First-principles data

Calculations on an N dangling bond (backed by two Si) with O in place of the N (charge 0; 1.9 Å into the amorphous SiO2 from the interface; nearest its centre are O at 0.0 Å, Si at 1.6 Å and Si at 1.6 Å) in a stack of nitrided SiO₂ layer on (001)-oriented Si with PBEsol on HSE06 geometries (remark: atoms' shifts narrowly missed their lab check; one small model of the interface) yield a mean initial-state Si 2p core-electron binding energy shift (ΔCEBE) induced by the defect on 2 atoms lying 1.6 Å from its centre of 0.32 eV, an average initial-state O 1s BE shift due to the defect for the 2 atoms in the lower-valued of 2 groups 2.6 Å from its center of 0.04 eV, a defect-induced ΔEB(O 1s) (initial state, one atom 2.6 Å from the defect center, higher of 2 distinct values there) of 0.15 eV, a mean initial-state O 1s core-electron binding energy shift (ΔCEBE) induced by the defect on 3 atoms lying 2.7 Å from its centre of 0.10 eV, a defect-induced initial-state O 1s core-level shift for one atom 2.9 Å from the defect center of -0.03 eV and a defect-induced initial-state Si 2p core-level shift for one atom 3.3 Å from the defect center of 0.03 eV.